bare Si0.5Ge0.5(100), with buckled dimers (p(2×2)) versus amorphous SiO2 with 4.1 OH per nm², initial uptake of GeH4 with no inhibitor, precursor supplied at 10 Pa by transition-state theory on HSE06-D3(BJ)//r²SCAN+rVV10 (no better than guessing on published processes) (remark: r2SCAN+rVV10 missed its lab check on sticking probabilities; first steps on ideal surfaces, not a film's selectivity; one patch of a glass that a learned potential made; the limits are for a further step that takes 1 s or no time; the reference surface relaxed to a lower form; the slab has a lower form; this approach missed its lab check on selectivity; uptake on bare SiGe may be too low) => lower bound on the uptake rate ratio of bare SiGe to SiO$_{2}$ at 500 °C (in orders of magnitude) 9.0, lower bound on the uptake rate ratio of bare SiGe to SiO$_{2}$ at 600 °C (in orders of magnitude) 6.6, high end of the range of log10 uptake rate ratios for bare SiGe over SiO$_{2}$ at 500 °C 10.2, high end of the range of log10 uptake rate ratios for bare SiGe over SiO$_{2}$ at 600 °C 9.1